With GGA-PBEsol, we obtain for tetragonal NbTi<sub>2</sub>CN<sub>2</sub> [I4mm] (in the unit cell of Ti<sub>2</sub>VCN<sub>2</sub>) an average DOS within approximately ±0.2 eV of the Fermi level of 0.290 states/eV per atom, a direction-averaged ω<sub>p</sub> of 7.368 eV, an ab-plane unscreened plasma frequency of 8.357 eV, a free-carrier plasma energy in the c direction of 4.817 eV, an orientation-averaged ρλ product of 7.426 10⁻¹⁶ Ω m² and a ρλ perpendicular to the c-axis of 5.970 10⁻¹⁶ Ω m².

With AM05+SOC, we obtain for B2 LaMg [Pm-3m] ([001] axis strained uniaxially by -2%) an average DOS within approximately ±0.2 eV of the Fermi level of 0.994 states/eV per atom and an average Fermi velocity of 3.670 10⁵ m/s.

Calculations on tetragonal PdCu<sub>2</sub>H<sub>2</sub> [I4/mmm] (in the unit cell of Li<sub>2</sub>PdH<sub>2</sub>) with GGA-PBE yield an average DOS within approximately ±0.2 eV of the Fermi level of 0.224 states/eV per atom.

With GGA-PBE, we obtain for tetragonal molybdenum monoboride an average DOS within approximately ±0.2 eV of the Fermi level of 0.345 states/eV per atom.

With GGA-PBE, we obtain for hexagonal PbPt [P6<sub>3</sub>/mmc] an average DOS within approximately ±0.2 eV of the Fermi level of 0.526 states/eV per atom and an average Fermi velocity of 7.402 10⁵ m/s.

Calculations on AlB2-type niobium diboride [P6/mmm] (6 GPa) with rev-vdW-DF2 yield an average DOS within approximately ±0.2 eV of the Fermi level of 0.336 states/eV per atom and an average Fermi velocity of 8.338 10⁵ m/s.

Calculations on cubic Pt<sub>7</sub>Li [Fm-3m] with PBE+SOC yield an average DOS within approximately ±0.2 eV of the Fermi level of 1.113 states/eV per atom.

Calculations on Nb2BAs [P63/mmc] with revPBE yield an average DOS within approximately ±0.2 eV of the Fermi level of 0.293 states/eV per atom.

Calculations on AlB2-type titanium diboride with revPBE yield an average DOS within approximately ±0.2 eV of the Fermi level of 0.125 states/eV per atom.

Calculations on TiHfCO [P4/mmm] (on the lattice of TiHfCN) with GGA-PBE yield an average DOS within approximately ±0.2 eV of the Fermi level of 0.404 states/eV per atom and an average Fermi velocity of 6.070 10⁵ m/s.

With GGA-PBEsol, we obtain for tetragonal Cu<sub>2</sub>CaSi<sub>2</sub> [I4/mmm] an average DOS within approximately ±0.2 eV of the Fermi level of 0.302 states/eV per atom, a modulus of rigidity (Hill average) of 58.19 GPa, an E<sub>Hill</sub> of 146.8 GPa, an elastic modulus C<sub>11</sub> of 188.6 GPa, an elastic modulus C<sub>12</sub> of 30.74 GPa and an elastic modulus C<sub>13</sub> of 75.57 GPa.

With GGA-PBE, we obtain for Hf [Im-3m] an average DOS within approximately ±0.2 eV of the Fermi level of 1.756 states/eV per atom, an average Fermi velocity of 4.088 10⁵ m/s, a direction-averaged ω<sub>p</sub> of 6.685 eV and an orientation-averaged ρλ product of 5.302 10⁻¹⁶ Ω m².